Simulation summary

In2KClBr2 (space group I4/mmm) | DFT (r2SCAN) | electron effective mass 0.33 m_e
Sr3OS2 (space group P-3m1) | DFT (r2SCAN) | electron effective mass 0.45 m_e
ordered Ga0.75In0.25As0.25Sb0.5P0.25 (space group Pm) | r²SCAN+SOC (remark: doubtful: the gap is so narrow that the bands may be inverted) | electron effective mass 0.03 m_e
Cd2PbSeTe2 (space group Cm) | TASK | electron effective mass 0.38 m_e
ordered AgBSe0.5Te1.5 (space group C2) | DFT-PBEsol | electron effective mass 0.23 m_e
Sn3Pt2S8Se2 (space group P3m1) | HSE06+D3(BJ) | electron effective mass 0.46 m_e
Ag3AsS4 (space group I-42m) | r²SCAN+D4+SOC | electron effective mass 0.15 m_e
InHgSe (space group P-6m2) | DFT (r2SCAN) | electron effective mass 0.57 m_e
HgSiPH (space group P3m1) | MN15-L | electron effective mass 0.22 m_e
Ag2CuC3N3Se3 (space group Cm) | r²SCAN+D4 | electron effective mass 0.47 m_e
GaAgMg2Se4 (space group I-42m) | DFT (LDA) | electron effective mass 0.12 m_e
PbZr3O8 (space group I-42m) | AM05 | electron effective mass 0.89 m_e
Ba2Sb2S5 (space group P21/c) | DFT-PBEsol | electron effective mass 0.53 m_e
Tl2H2IBr3 (space group Fmm2) | DFT (r2SCAN) | electron effective mass 0.32 m_e
Cu2MgSiSTe3 (space group Cm) | DFT (LDA) (remark: doubtful) | electron effective mass 0.16 m_e
ordered BeZn0.5Cd0.5Te2 (space group Pm) | optPBE-vdW | electron effective mass 0.15 m_e